At the DFT (r2SCAN) level, YRuIr2B [P4/mmm] shows an interband part of Im ε(ω) at a photon energy of 3 eV of 25 and an interband part of Im ε(ω) at a photon energy of 5 eV of 13.